When the reaction SiH2Cl2(g) → SiHCl2* + H* (dissociative adsorption) at two top atoms that surface each other across a trough (bare Si and bare Si) on H-terminated Si(110) except at the reaction site (surface supercell of 1.25 nm²) is calculated with transition-state theory on HSE06-D3(BJ)//r2SCAN+rVV10 (remark: r2SCAN+rVV10 missed its lab check on barriers; a barrierless path may exist), the log10 of the rate of crossing the barrier in s⁻¹ (from the gas at 1 Torr, per free site, 400 °C) is 4.5, the log10 of the rate of crossing the barrier in s⁻¹ (from the gas at 1 Torr, per free site, 600 °C) is 4.0, the log10 of the rate of crossing the barrier in s⁻¹ (from the gas at 1 Torr, per free site, 800 °C) is 3.7 and the log10 of the rate of crossing the barrier in s⁻¹ (from the gas at 1 Torr, per free site, 1000 °C) is 3.5. When the reaction O-H* + SiH3(NMe2) → O-SiH3* + HNMe2 (first ligand exchange) on a-SiO2 surface, OH coverage 4.1 nm⁻² (surface supercell of 1.45 nm²) is calculated with transition-state theory on HSE06-D3(BJ)//r2SCAN+rVV10 (remark: r2SCAN+rVV10 missed its lab check on barriers; a lower path may exist; one patch of a glass that a learned potential made; the products lie above the transition state), the log10 of the rate of crossing the barrier in s⁻¹ (from the gas at 1 Torr, per free site, 300 °C) is 4.6, the log10 of the rate of crossing the barrier in s⁻¹ (from the gas at 1 Torr, per free site, 400 °C) is 3.9, the log10 of the rate constant of crossing the barrier in s⁻¹ (from the adsorbed state, 100 °C) is 9.0, the log10 of the rate constant of crossing the barrier in s⁻¹ (from the adsorbed state, 200 °C) is 9.6, the log10 of the rate constant of crossing the barrier in s⁻¹ (from the adsorbed state, 300 °C) is 9.9 and the log10 of the rate constant of crossing the barrier in s⁻¹ (from the adsorbed state, 400 °C) is 10.2. We ran transition-state theory on r2SCAN+rVV10 on the etch step (*Si)2(*SiCl)GeCl + Cl2(g) → (*Si)2GeCl2 + *SiCl2 (Cl2 breaking the Ge-Si dimer bond) on Si0.5Ge0.5(100)-2×1 capped with one Cl per dimer atom (bonded neighbors of one Ge in the initial state: Cl (2.16 Å), Si (2.40 Å), Si (2.41 Å), Si (2.46 Å), lateral cell area 1.22 nm²) (remark: this method missed its lab check on barriers; a lower path may exist; one random arrangement of the alloy) and found that its log10 of the rate of crossing the barrier in s⁻¹ (from the gas at 1 Torr, per free site, 25 °C) is -15.3, its log10 of the rate of crossing the barrier in s⁻¹ (from the gas at 1 Torr, per free site, 250 °C) is -7.9, its log10 of the rate of crossing the barrier in s⁻¹ (from the gas at 1 Torr, per free site, 600 °C) is -3.8, its log10 of the rate constant of crossing the barrier in s⁻¹ (from the adsorbed state, 25 °C) is -8.5 and its log10 of the rate constant of crossing the barrier in s⁻¹ (from the adsorbed state, 250 °C) is 0.0.